Computed values

MnCoFe6Pd2Ni2 [Pm], m/n superlattice, m = 1, n = 1 by DFT-PBEsol (remark: doubtful) => mean distance from Mn to its 12 nearest neighbours 2.528 Å, mean distance from Co to its 12 nearest neighbours 2.526 Å